DFT (r2SCAN) gives Zr$_{2}$TiNbSi$_{4}$ in Pm, #6 an average distance from the Nb site to its 7 nearest neighbors of 2.708 Å.